Crystal; Space group; Functional; Result; experiment
Al2MgCa2Si3O12; P-1; r²SCAN shifted to the HSE06 gap; "static refractive index n(0) 1.67; high-frequency relative permittivity 2.80; refractive index at 589 nm 1.69; Δn (long-wavelength limit) 0.029; optical anisotropy Δn (589 nm) 0.030; Abbe no. 74"; CaMg0.5AlSi1.5O6 (alloy, clinopyroxene, C2/c): refractive index 1.714 (at 589 nm, greatest principal value)
Ce5C2Br9; Pnma; r²SCAN+U shifted to the HSE06 gap; "static refractive index n(0) 2.16; high-frequency relative permittivity 4.67; refractive index at 589 nm 2.30; Δn (long-wavelength limit) 0.109; optical anisotropy Δn (589 nm) 0.162; optical absorption edge at 1 μm⁻¹ (direct transitions only) 2.73 eV"; -
NaPb2LaSe4; P2/m; r²SCAN+rVV10 shifted to the HSE06 gap; "static refractive index n(0) 2.92; high-frequency relative permittivity 8.51; refractive index at 589 nm 3.30; Δn (long-wavelength limit) 0.124; optical anisotropy Δn (589 nm) 0.162; optical absorption edge at 1 μm⁻¹ (direct transitions only) 2.52 eV"; -
Ba2LuOsO6; Fm-3m; r²SCAN shifted to the HSE06 gap; "static refractive index n(0) 2.24; high-frequency relative permittivity 5.01; refractive index at 589 nm 2.40; optical absorption edge at 1 μm⁻¹ (direct transitions only) 2.79 eV; calculated absorption onset relative to the band gap 0.89 eV; optical absorption edge at 10 μm⁻¹ (direct transitions only) 2.88 eV"; -
Pt3PdS8; R-3m; r²SCAN+rVV10 shifted to the HSE06 gap; "static refractive index n(0) 3.54; high-frequency relative permittivity 12.5; refractive index at 589 nm 4.32; Δn (long-wavelength limit) 0.599; optical anisotropy Δn (589 nm) 1.227; optical absorption edge at 1 μm⁻¹ (direct transitions only) 1.27 eV"; -
CaPdP2O7; Imma; r²SCAN shifted to the HSE06 gap; "static refractive index n(0) 1.80; high-frequency relative permittivity 3.23; refractive index at 589 nm 1.83; Δn (long-wavelength limit) 0.095; optical anisotropy Δn (589 nm) 0.109; optical absorption edge at 1 μm⁻¹ (direct transitions only) 4.65 eV"; -
NbRb2Br2Cl4; I4/mmm; r²SCAN+rVV10 shifted to the HSE06 gap; "static refractive index n(0) 1.94; high-frequency relative permittivity 3.75; refractive index at 589 nm 1.70; Δn (long-wavelength limit) 0.085; optical anisotropy Δn (589 nm) 0.180; optical absorption edge at 1 μm⁻¹ (direct transitions only) 1.67 eV"; -
zinkosite (anhydrous zinc sulfate); -; r²SCAN shifted to the HSE06 gap; "static refractive index n(0) 1.67; high-frequency relative permittivity 2.80; refractive index at 589 nm 1.69; Δn (long-wavelength limit) 0.019; optical anisotropy Δn (589 nm) 0.019; Abbe no. 76"; refractive index 1.658 (298 K)
RbMnPS4; I4/mcm; r²SCAN+rVV10 shifted to the HSE06 gap; "static refractive index n(0) 1.92; high-frequency relative permittivity 3.67; refractive index at 589 nm 1.98; Δn (long-wavelength limit) 0.193; optical anisotropy Δn (589 nm) 0.225; optical absorption edge at 1 μm⁻¹ (direct transitions only) 2.60 eV"; -
SrGe2F6; C2/c; r²SCAN shifted to the HSE06 gap; "static refractive index n(0) 1.55; high-frequency relative permittivity 2.40; refractive index at 589 nm 1.57; Δn (long-wavelength limit) 0.070; optical anisotropy Δn (589 nm) 0.084; Abbe no. 32"; -
C18H18Br2N2; P21/c; r²SCAN+rVV10 shifted to the HSE06 gap; "static refractive index n(0) 1.80; high-frequency relative permittivity 3.23; refractive index at 589 nm 1.86; Δn (long-wavelength limit) 0.420; optical anisotropy Δn (589 nm) 0.498; Abbe no. 18"; -
AuCs4BrF2; I4/mmm; r²SCAN shifted to the HSE06 gap with spin–orbit coupling; "static refractive index n(0) 1.76; high-frequency relative permittivity 3.11; refractive index at 589 nm 1.84; Δn (long-wavelength limit) 0.016; optical anisotropy Δn (589 nm) 0.022; Abbe no. 13"; -